Computed values

Q: What does harmonic transition-state theory on r²SCAN+rVV10//rev-vdW-DF2 give for the loss of one H atom from adsorbed CH₃CH₂OH to the Rh(111) surface, leaving CH₃CHOH* and H*, at a PF₃ precoverage of 3.0 per nm² (1.01 nm² of surface per periodic cell) (remark: the same calculation in rev-vdW-DF2 missed its lab check on clean surfaces' barriers; any barrier to entering the layer is left out; the slab's lower magnetic state isn't used)?
A: The log10 γ (reaction probability per gas-phase collision with the surface, no blocking by the layer, 300 °C) is -0.1.

Q: What does r2SCAN give for the hcp Ru symmetric tilt grain boundary with boundary plane (112̄1) and tilt axis [11̄00] (stretched perpendicular to the GB plane at 0 K, in-plane lattice parameters fixed, bicrystal of 40 sites, 4.7 Å minimum width, GBs 13 Å apart, energy cutoff of 450 eV, strain measured from the undoped bicrystal length, tension taken as positive)?
A: The stress along the loading direction at 0% strain is -0.2 GPa, the stress along the loading direction at 3% strain is 14.7 GPa, the stress along the loading direction at 6% strain is 25.5 GPa, the stress along the loading direction at 9% strain is 32.7 GPa and the stress along the loading direction at 12% strain is 35.3 GPa.

Task: estimate the r²SCAN+rVV10 result for a shorted capacitor of wurtzite Al0.67Sc0.33N (0001) on Pt(111) and under Zr-ended ZrN(111) (8 cation planes thick, ordered alloy with zigzag chains of the rarer cation, fcc Pt and rock-salt ZrN strained to fit the film, abrupt single-domain model, polarized toward the top interface, planes counted from the interface that the polarization points away from) (remark: not checked against measurements).
Answer: Fermi-level density of states of cation layer 7 0.0016 per eV per cation and Fermi-level density of states of cation layer 8 0.0078 per eV per cation

Q: What does r²SCAN on HSE06 geometries give for Sr incorporated on the Hf sublattice neighboring W incorporated on the Hf sublattice in monoclinic hafnium(IV) oxide (charge -2, spin 1, about C1 symmetry, nucleus: O with 1 W at 1.97 Å, 1 Hf at 2.00 Å and 1 Sr at 2.43 Å, 1.97 Å from the atom with the most spin)?
A: The CQ(¹⁷O) is -2.83 MHz and the ∫(ρ↑ − ρ↓) dV over the atom's Voronoi cell is 0.071 electrons.

Q: What does optB88-vdW//rev-vdW-DF2 give for Ni(PF₃)₄ on Al/Ni-terminated NiAl(110) with 1.8 preadsorbed CH₃CH(CH₂)CH₃ per nm² (1.64 nm² of surface per periodic cell) (remark: the same calculation in rev-vdW-DF2 missed its lab check on clean surfaces)?
A: The adsorption energy, with more negative values meaning stronger binding is -0.93 eV and the coverage-induced change in adsorption energy from the clean surface (positive if weaker) is -0.30 eV.

Task: estimate the harmonic transition-state theory on RPBE//rev-vdW-DF2 result for the reaction Sc(Me-amd)Cp2* → Sc(cyclo[CCHCHCHCH])(Me-amd)(Cp)* + H* on Al/Sc-terminated Al3Sc(111) precovered with 2.0 Me-amd per nm² (2.03 nm² cell, Me-amd: N,N'-dimethylacetamidinate) (remark: may be too fast, as any rise to the separated fragments isn't counted).
Answer: log10 γ (reaction probability per gas-phase collision with the surface, no blocking by the layer, 300 °C) -27.9

Task: estimate the r2SCAN result for C_O + H near the interface of amorphous HfO₂ on amorphous InGaZnO₄ (1.0 Å from interface 2 on the amorphous InGaZnO₄ side) (remark: one site in one model; one charge is only metastable; the same calculation in HSE06 missed its lab check).
Answer: +1/0 trap level above the valence band edge of amorphous InGaZnO₄ 3.08 eV

Q: What does a mean-field microkinetic model on RPBE//rev-vdW-DF2 (worse than guessing on published processes) give for thermal ALD of Mo on Mo(111) from MoH2Cp2, then O3, then H2 (doses: 10 Pa for 2 s then 100 Pa for 10 s then 100 Pa for 10 s, with 5 s purges) (remark: this model missed its lab check; the precursor already loosens a ligand as it lands; the model has no sink for the precursor's carbon, so any that stays limits growth; saturation is unsure, as dense layers rebuild the surface; no growth of Mo, with solid Mo4O11 favoured; that may be false, as this functional puts deposition too far uphill; the outcome rests on a by-product's vapour pressure, which is very unsure)?
A: The net per-cycle Mo growth at 300 °C is -0.10 atoms/nm².

Q: What does LAK on r²SCAN geometries give for an In atom (bonded to 5 O; 3.88 Å from the defect) at an O vacancy (charge +2; the missing O was bonded to 2 In and 1 Ga; nearest metals Ga at 2.0 Å, In at 2.0 Å, In at 2.5 Å, In at 3.4 Å and In at 3.4 Å) in amorphous indium gallium oxide with an atomic In:Ga ratio of 2:1 (remark: such values missed their lab check, which had only other elements; a learned potential made the glass)?
A: The ¹¹⁵In quadrupole coupling C_Q (eQV_zz/h) is 322 MHz.

Q: What does harmonic transition-state theory on rev-vdW-DF2 give for the step cyclo[C(CH₃)(SiCl)CHCHCHCH]* → cyclo[C(CH₃)(Si)CHCHCHCH]* + Cl* on silicon-terminated HfSi(210) (axes b < c < a) (remark: this method missed its lab check on barriers)?
A: The log10 k_fwd (s⁻¹) at 200 °C is 10.2, the log10 k_fwd (s⁻¹) at 300 °C is 10.7, the log10 k_fwd (s⁻¹) at 400 °C is 11.0 and the log10 of the reverse rate constant in s⁻¹ at 300 °C, per site at unit coverages is 10.8.

Task: estimate the HSE06 result for an O vacancy with added N near the interface of amorphous Al2O3 on amorphous InGa3Zn2O8 (1.1 Å into the amorphous InGa3Zn2O8 from interface 1) (remark: one site in one model).
Answer: IAO charge of the N atom, charge state +3 -0.10 e

Q: What does HSE06 give for N incorporated on the C sublattice neighboring O incorporated on the C sublattice in 4H-carborundum (h-site C next to h-site C, N↑ − N↓ equivalent to 0 μB with defect charge +3 and 1 μB with defect charge +2) (remark: the pair isn't bound at some charges; such values missed their lab check)?
A: The Franck–Condon energy EFC in final charge state +3, from the ground-state geometry of initial charge state +2 is 1.14 eV, the Huang–Rhys S of the final charge state +3 after a vertical transition at the geometry of charge state +2 is 22, the effective phonon energy ħΩ in charge state +3, along the +3/+2 configuration coordinate is 49 meV, the Franck–Condon energy EFC in final charge state +2, from the ground-state geometry of initial charge state +3 is 0.46 eV, the Huang–Rhys S of the final charge state +2 after a vertical transition at the geometry of charge state +3 is 9.0 and the effective phonon energy ħΩ in charge state +2, along the +3/+2 configuration coordinate is 45 meV.

Q: What does LAK on r²SCAN geometries give for an In atom (bonded to 6 O at 2.08 to 2.48 Å) in amorphous In-Ga oxide (In:Ga = 1:2) (defect-free, quenched sample 4) (remark: such values missed their lab check, which had only other elements; a learned potential made the glass)?
A: The ¹¹⁵In quadrupole coupling C_Q (eQV_zz/h) is 201 MHz.

Task: estimate the r²SCAN on HSE06 geometries result for Co incorporated on the Al sublattice in sapphire (aluminum(III) oxide) (charge +1, spin 1/2, about C3 symmetry, nucleus: Al with 6 O at 1.84 to 2.04 Å, 3.57 Å from the atom with the most spin, mean of 3 alike) (remark: the isotropic part lacks core polarization).
Answer: isotropic component of the aluminum-27 hyperfine interaction 0.87 MHz and axial part b of the aluminum-27 hyperfine interaction (A∥ = A_iso + 2b) 0.65 MHz

Task: estimate the harmonic transition-state theory on rev-vdW-DF2 result for the reaction Ir(MeCp)(chd)* → Ir(MeCp)* + chd* on Ir(211) precovered with 7.7 NH per nm² (1.82 nm² cell, chd: 1,3-cyclohexadiene) (remark: this method missed its lab check on clean surfaces' barriers; an adsorbate's ring lies on the surface, and has nearly left its metal; the barrier may be far too high, as the path may not begin at the reactant's lowest pose; a lower path may have been missed; DFT didn't follow the whole path; may be too fast, as any rise to the separated fragments isn't counted).
Answer: log10 k_fwd (s⁻¹) at 200 °C -6.3, log10 k_fwd (s⁻¹) at 300 °C -2.7 and log10 k_fwd (s⁻¹) at 400 °C -0.2

Task: estimate the PBEsol on rescaled r²SCAN geometries result for P bound to the Ni vacancy in Ni₂Al₃ intermetallic (P3̄m1) (remark: not checked against measurements).
Answer: log₁₀ cv for 50% P trapping at 100 °C (cv in vacancies per host atom) -11.7, log₁₀ cv for 50% P trapping at 400 °C (cv in vacancies per host atom) -6.7 and log₁₀ cv for 50% P trapping at 800 °C (cv in vacancies per host atom) -4.3

Task: estimate the r²SCAN+rVV10 result for the reaction O-H* + O-Ni(acac)* → (O)2Ni* + Hacac (later ligand exchange; following O-H* + Ni(acac)2 → O-Ni(acac)* + Hacac; the grafted Ni is bonded to one O, one OH and one Si of the surface) on OH-covered a-SiO₂ with 4.1 OH nm⁻² (cell cross-section 1.45 nm² parallel to the surface) (remark: not checked against measurements; a second program differs on some of this step's energies; a structure isn't fully relaxed; its electronic state is in doubt; one patch of a glass that a learned potential made).
Answer: overall reaction energy, products separated 2.94 eV and E_des (product) 2.14 eV

Q: What does RPBE//r²SCAN+rVV10 give for a neutral Pb atom on Si's site in Si(001) surface with a 2×1 surface unit cell and Br termination (cell cross-section 2.36 nm² parallel to the surface) (remark: r2SCAN+rVV10 missed its lab check)?
A: The E_seg(9→6), negative = favourable is -0.02 eV.

Task: estimate the PBEsol ΔSCF on r²SCAN+rVV10 geometries result for a Ti atom (in C6H18N3Ti; bonded to 3 N, and to Si of the surface) of the adsorbed product of the step Ti(NMe2)4 → Ti(NMe2)3* + NMe2* on bare Si(100), with buckled dimers (p(2×2)) (coverage 0.85 per nm²) (remark: not checked against measurements; the product may have lower forms; less sure, as electrons probably drifted into a level that the hole pulls down; less sure for a transition metal in a compound).
Answer: core-level Ti 2p3/2 binding-energy shift (relative to Ti bonded to 4 N in gaseous Ti(NMe2)4) 0.10 eV

Task: estimate the r2SCAN result for P on N's site next to interstitial Ga in wurtzite GaN (P63mc) (net spin 0 μB at charge +3 and 1 μB at charge +2, in a metastable form at charge +2) (remark: one charge is never the lowest (negative U); this method missed its lab check).
Answer: triple donor level (2+/3+) above Ev 1.60 eV and triple donor level (2+/3+) below Ec 0.77 eV

Task: estimate the rev-vdW-DF2//r²SCAN+rVV10 result for the etch step (*N)SiF3 + HF(g) + HF(g) → *NH + HF(g) + SiF4(g) (HF breaking the last Si-N back bond, with a second HF as the proton's relay; once the site has reacted with 2 HF) on a-Si₃N₄ (4.3 F nm⁻², 4.3 NH nm⁻²) (Si site with initial Si-F bond lengths of 1.57, 1.57 and 1.58 Å and Si-N of 1.68 Å, cleavage of the 1.68 Å bond, 1.16 nm² surface cell) (remark: not checked against measurements; a proton is already shared or passed in the adsorbed state; one patch of a glass that a learned potential made; one site of one small amorphous model; the reference surface relaxed to a lower form; the surface is metastable, as it has a lower form).
Answer: ΔE_ads of the co-adsorbed reactant pair (negative if favorable) -1.40 eV

Q: What does r²SCAN on r²SCAN+rVV10 geometries give for a C atom (in C4H12NSi; bonded to 3 H and C; one of 2 alike) of the adsorbed product of the step N-H* + SiH2(NEt2)2 → N-SiH2(NEt2)* + HNEt2 on NH-terminated TiN(111) (1 ML of NH on the sites of the next N layer) (surface coverage 1.08 nm⁻²) (remark: an idealized termination; the product may have lower forms)?
A: The Bader charge on C in the ground state is 0.04 e and the CLS_max − CLS_min for C 1s over like atoms (initial state) is 0.10 eV.

Q: What does ωB97X-D3(BJ) give for the transition state of the gas-phase protolysis Ti(N(CH3)2)2Cl2 + HI → Ti(N(CH3)2)2ClI + HCl (singlet path)?
A: The H-Cl distance (forming bond) is 1.64 angstrom and the Mayer bond order (MBO) of the H–Cl bond being formed is 0.35.

Q: What does r²SCAN+rVV10 give for a C atom (in C8H25HfN4; bonded to 3 H and N; C-N 1.48 Å; one of 4 alike) of reacted Hf(NMe2)4 (turned into C8H26HfN4O (with H2O from the slab, on Ge and O)) on Ge(100)-(2×1), with one OH and one H on each dimer, and every OH on the same side of the row (coverage 0.78 per nm²) (remark: other products may be lower)?
A: The smallest bonded C–H distance is 1.09 angstrom, the largest bond length d(C–H) is 1.10 angstrom and the z − z(top heavy atom of the adsorbate-free surface) is 1.0 angstrom.